- GaNbO$_4$ [Pnc2]: r²SCAN α$_h$ 3.89, binding energy of the hole polaron 318 meV, mean longitudinal optical phonon energy 77 meV
- KSnSb [P6$_3$mc]: r²SCAN+rVV10 and r²SCAN α$_h$ 0.329, binding energy of the hole polaron 5.3 meV, hole effective mass including the polaron correction 0.34 m_e, mean longitudinal optical phonon energy 16 meV
- Sr$_2$ZnBiSb [Cmc2$_1$]: r²SCAN+rVV10 and r²SCAN α$_h$ 0.485, binding energy of the hole polaron 8.7 meV, hole effective mass including the polaron correction 0.25 m_e, mean longitudinal optical phonon energy 18 meV
- Cs$_4$Bi$_2$CdCl$_{12}$ [R$\bar{3}$m]: r²SCAN+rVV10 and r²SCAN α$_h$ 6.35, mean longitudinal optical phonon energy 21 meV